DFT results

Crystal & Space group & Functional & Result \\
\hline
open-framework Si (Si24) & Cmcm & r2SCAN & shortest Si–Si distance 2.34 angstrom \\
monoclinic MnSb$_2$S$_4$ & - & r2SCAN+rVV10 & distance between the nearest antimony and sulfur atoms 2.48 angstrom; distance between the nearest manganese and sulfur atoms 2.49 angstrom \\
Ta2NbSe2S4 & Cm & r2SCAN+rVV10 & distance between the nearest tantalum and sulfur atoms 2.46 angstrom; distance between the nearest niobium and sulfur atoms 2.48 angstrom; distance between the nearest tantalum and selenium atoms 2.60 angstrom \\
orthorhombic In$_2$Mo$_3$O$_{12}$ & - & r2SCAN & distance between the nearest molybdenum and oxygen atoms 1.76 angstrom; distance between the nearest indium and oxygen atoms 2.12 angstrom \\